Fe2CoPt [R3m, no. 160] | r²SCAN | average DOS within approximately ±0.2 eV of the Fermi level: 0.534 states/eV per atom | average v_F: 4.600 10⁵ m/s | spin polarization ratio near the Fermi energy: -43.25 % | largest local spin magnetic moment μ_spin: 3.044 μ_B
TaAl2 [Cmmm, no. 65] | AM05 | average DOS within approximately ±0.2 eV of the Fermi level: 0.460 states/eV per atom
rock-salt AgF [Fm-3m], +1% biaxial strain in the (110) plane | PBE (remark: doubtful) | average DOS within approximately ±0.2 eV of the Fermi level: 0.178 states/eV per atom
Re2Se3Te [P3m1], on the lattice of W2Se3Te | r²SCAN | average DOS within approximately ±0.2 eV of the Fermi level: 0.623 states/eV per atom | spin polarization ratio near the Fermi energy: 36.16 % | largest local spin magnetic moment μ_spin: 0.717 μ_B
Ni5Zn4Si [P4/mmm, no. 123] | WC | average DOS within approximately ±0.2 eV of the Fermi level: 0.386 states/eV per atom
ZrRu2Nb2N5 [Imm2, no. 44], pressure: 15 GPa | PBE | average DOS within approximately ±0.2 eV of the Fermi level: 0.474 states/eV per atom
WSi2 [Fm-3m, no. 225] | PBE | average DOS within approximately ±0.2 eV of the Fermi level: 0.831 states/eV per atom | average v_F: 4.621 10⁵ m/s | energy difference ΔE with respect to the P6222 phase: 791.4 meV/atom
PtSb [P6_3/mmc, no. 194], wurtzite starting geometry | LDA (remark: doubtful) | average DOS within approximately ±0.2 eV of the Fermi level: 0.628 states/eV per atom | average v_F: 6.936 10⁵ m/s